Calculated properties

We ran DFT (PBEsol) on polar orthorhombic (Pca21) ZrO2 with Y on 6.25% of the cation sites and compensating vacancies on 1.56% of the O sites ((111) film at +1% biaxial strain, one quasi-random Zr30Y2O63 cell, uniform polarization reversal with oxygen crossing the cation planes, through Pbcm) (remark: not checked against measurements) and found that its transition-state energy for polarization switching, relative to the initial polar state is 142.8 meV per formula unit, its energy difference between the reversed and initial states at fixed dopant positions is -0.3 meV per formula unit and its ferroelectric polarization Ps along c, half of the total reversal 2P_s is 67.8 μC/cm2.
We ran r2SCAN meta-GGA on polar orthorhombic (Pca21) HfO2 with Ce on 6.25% of the cation sites ((111) film at -1% biaxial strain, one quasi-random Hf30Ce2O64 cell, uniform polarization reversal with the polar and spacer layers swapping roles) (remark: not checked against measurements; another path to the same state is lower) and found that its transition-state energy for polarization switching, relative to the initial polar state is 63.0 meV per formula unit.
We ran r2SCAN meta-GGA on polar orthorhombic (Pca21) Hf0.5Zr0.5O2 with Ge on 6.25% of the cation sites ((001) film at 0% biaxial strain, one quasi-random Hf15Zr15Ge2O64 cell, lowest unconstrained path found for polarization reversal in 32 formula units) (remark: not checked against measurements) and found that its transition-state energy for polarization switching, relative to the initial polar state is 17.8 meV per formula unit.
We ran r2SCAN+rVV10 on Hf0.5Zr0.5O2:Ti (Pca2₁, Ti on 12.5% of cation sites) (zero pressure, single Hf14Zr14Ti4O64 SQS realization, uniform (no nucleation or domain walls) switching through the tetragonal phase) (remark: not checked against measurements; the tetragonal structure is distorted) and found that its transition-state energy for polarization switching, relative to the initial polar state is 51.4 meV per formula unit, its energy difference between the reversed and initial states at fixed dopant positions is 3.4 meV per formula unit and its ferroelectric polarization Ps along c, half of the total reversal 2P_s is 53.6 μC/cm2.